According to PBE0-D3(BJ)/SMD//B3LYP-D4 with no outer waters, the aqueous equilibrium [SiO(OH)3]⁻ + C4H6O6 ⇌ [Si(C4H4O6)(OH)3]⁻ + H2O (ligand, in any protonation state: L-tartrate) (remark: not checked against measurements, and ωB97M-V/SMD's mean absolute error on binding constants is 8.1 log units) has a base-10 logarithm of the equilibrium constant at 25 °C of 10.7.
According to ωB97M-V/SMD//B3LYP-D4 with 12 explicit outer waters, the aqueous-phase ligand exchange between [Ge(OH)<sub>4</sub>] and C<sub>6</sub>H<sub>6</sub>O<sub>2</sub> yielding [Ge(C<sub>6</sub>H<sub>4</sub>O<sub>2</sub>)(OH)<sub>2</sub>(H<sub>2</sub>O)] + H<sub>2</sub>O (ligand, in any protonation state: catecholate) (remark: not checked against measurements, and ωB97M-V/SMD's mean absolute error on binding constants is 1.8 log units) has a base-10 logarithm of the equilibrium constant at 25 °C of 0.0 and a standard reaction Gibbs energy at 25 °C of 0.1 kJ/mol.
According to ωB97M-V/SMD//B3LYP-D4 with 12 explicit outer waters, the aqueous-phase ligand exchange between [Hf(OH)<sub>4</sub>(H<sub>2</sub>O)<sub>2</sub>] and CH<sub>4</sub>N<sub>2</sub>O yielding [Hf(CH<sub>4</sub>N<sub>2</sub>O)(OH)<sub>4</sub>(H<sub>2</sub>O)] + H<sub>2</sub>O (ligand, in any protonation state: urea) (remark: not checked against measurements, and ωB97M-V/SMD's mean absolute error on binding constants is 1.8 log units) has a base-10 logarithm of the equilibrium constant at 25 °C of 1.2 and a standard reaction Gibbs energy at 25 °C of -7.0 kJ/mol.
At the ωB97M-V/SMD//B3LYP-D4 with 12 explicit outer waters level, the aqueous-phase ligand exchange between [MoO<sub>2</sub>(OH)<sub>2</sub>(H<sub>2</sub>O)] and C<sub>2</sub>H<sub>5</sub>NO<sub>2</sub> yielding [MoO<sub>2</sub>(C<sub>2</sub>H<sub>4</sub>NO<sub>2</sub>)(OH)(H<sub>2</sub>O)] + H<sub>2</sub>O (ligand, in any protonation state: glycinate) (remark: not checked against measurements, and ωB97M-V/SMD's mean absolute error on binding constants is 1.8 log units) shows a base-10 logarithm of the equilibrium constant at 25 °C of 2.2 and a standard reaction Gibbs energy at 25 °C of -12.5 kJ/mol.
According to ωB97M-V/SMD//B3LYP-D4 with 12 explicit outer waters, the aqueous-phase ligand exchange between [TaO(OH)<sub>3</sub>(H<sub>2</sub>O)<sub>2</sub>] and HNO<sub>2</sub> yielding [Ta(NO<sub>2</sub>)(OH)<sub>4</sub>(H<sub>2</sub>O)] + H<sub>2</sub>O (ligand, in any protonation state: nitrite) (remark: not checked against measurements, and ωB97M-V/SMD's mean absolute error on binding constants is 1.8 log units) has a base-10 logarithm of the equilibrium constant at 25 °C of 3.0 and a standard reaction Gibbs energy at 25 °C of -17.1 kJ/mol.
According to PBE0-D3(BJ)/SMD//B3LYP-D4 with 12 explicit outer waters, the aqueous equilibrium [Sn(OH)6]²⁻ + C2H2O4 ⇌ [Sn(C2O4)(OH)4]²⁻ + 2 H2O (ligand, in any protonation state: oxalate) (remark: not checked against measurements, and ωB97M-V/SMD's mean absolute error on binding constants is 1.8 log units) has a base-10 logarithm of the equilibrium constant at 25 °C of 16.5.
At the PBE0-D3(BJ)/SMD//B3LYP-D4 with 12 explicit outer waters level, [SiO<sub>2</sub>(OH)<sub>2</sub>]²⁻ + HF ⇌ [SiO<sub>2</sub>F(OH)]²⁻ + H<sub>2</sub>O in water (remark: not checked against measurements, and ωB97M-V/SMD's mean absolute error on binding constants is 1.8 log units) shows a base-10 logarithm of the equilibrium constant at 25 °C of 4.6.
According to LC-ωPBE-D3(BJ)/SMD//B3LYP-D4 with no outer waters and a literature proton hydration energy, the aqueous equilibrium [GeCl3(OH)3]²⁻ + Cl⁻ + H⁺ ⇌ [GeCl4(OH)2]²⁻ + H2O (remark: not checked against measurements, and ωB97M-V/SMD's mean absolute error on binding constants is 8.1 log units) has a base-10 logarithm of the equilibrium constant at 25 °C of 8.6.
According to PBE0-D3(BJ)/SMD//B3LYP-D4 with 12 explicit outer waters, the aqueous equilibrium [TeO(OH)5]⁻ + H3PO4 ⇌ [Te(HPO4)(OH)5]⁻ + H2O (ligand, in any protonation state: phosphate) (remark: not checked against measurements, and ωB97M-V/SMD's mean absolute error on binding constants is 1.8 log units) has a base-10 logarithm of the equilibrium constant at 25 °C of -0.3.
According to PBE0-D3(BJ)/SMD//B3LYP-D4 with 12 explicit outer waters, [Sn(OH)<sub>6</sub>]²⁻ + C<sub>2</sub>H<sub>4</sub>O<sub>2</sub> ⇌ [Sn(C<sub>2</sub>H<sub>3</sub>O<sub>2</sub>)(OH)<sub>5</sub>]²⁻ + H<sub>2</sub>O in water (ligand, in any protonation state: acetate) (remark: not checked against measurements, and ωB97M-V/SMD's mean absolute error on binding constants is 1.8 log units) has a base-10 logarithm of the equilibrium constant at 25 °C of 5.1.
At the ωB97M-V/SMD//B3LYP-D4 with no outer waters level, the binding of HF to [ReO<sub>3</sub>(OH)(H<sub>2</sub>O)] in water to give [ReO<sub>3</sub>F(H<sub>2</sub>O)<sub>2</sub>] (remark: not checked against measurements, and ωB97M-V/SMD's mean absolute error on binding constants is 8.1 log units) shows a base-10 logarithm of the equilibrium constant at 25 °C of 2.4 and a standard reaction Gibbs energy at 25 °C of -13.7 kJ/mol.
At the LC-ωPBE-D3(BJ)/SMD//B3LYP-D4 with no outer waters level, the aqueous equilibrium [Hf(OH)6]²⁻ + HF ⇌ [HfF(OH)5]²⁻ + H2O (remark: not checked against measurements, and ωB97M-V/SMD's mean absolute error on binding constants is 8.1 log units) shows a base-10 logarithm of the equilibrium constant at 25 °C of 14.5.
According to r2SCAN-D4/SMD//B3LYP-D4 with 12 explicit outer waters, the binding of HF to [Hf(OH)<sub>4</sub>(H<sub>2</sub>O)<sub>2</sub>] in water to give [HfF(OH)<sub>3</sub>(H<sub>2</sub>O)<sub>3</sub>] (remark: not checked against measurements, and ωB97M-V/SMD's mean absolute error on binding constants is 1.8 log units) has a base-10 logarithm of the equilibrium constant at 25 °C of 7.3.
At the DLPNO-CCSD(T)/CBS//B3LYP-D4 plus ωB97M-V/SMD solvation with no outer waters level, the aqueous equilibrium [MoO(O2)2(OH)]⁻ + H2O2 ⇌ [MoO(HO2)(O2)2(H2O)]⁻ (ligand, in any protonation state: peroxide) (remark: not checked against measurements, and ωB97M-V/SMD's mean absolute error on binding constants is 8.1 log units) shows a base-10 logarithm of the equilibrium constant at 25 °C of -1.1.
At the r2SCAN-D4/SMD//B3LYP-D4 with no outer waters and a literature proton hydration energy level, the conversion of [GeCl<sub>2</sub>(OH)<sub>3</sub>]⁻ to [GeCl<sub>3</sub>(OH)<sub>2</sub>]⁻ in water that consumes one Cl⁻ and one H⁺ and releases one H<sub>2</sub>O (remark: not checked against measurements, and ωB97M-V/SMD's mean absolute error on binding constants is 8.1 log units) shows a base-10 logarithm of the equilibrium constant at 25 °C of 3.9.
According to ωB97M-V/SMD//B3LYP-D4 with 12 explicit outer waters, the aqueous equilibrium [MoO3(OH)]⁻ + H4SiO4 ⇌ [MoO3(H3SiO4)]⁻ + H2O (ligand, in any protonation state: silicate) (remark: not checked against measurements, and ωB97M-V/SMD's mean absolute error on binding constants is 1.8 log units) has a base-10 logarithm of the equilibrium constant at 25 °C of 1.2 and a standard reaction Gibbs energy at 25 °C of -6.8 kJ/mol.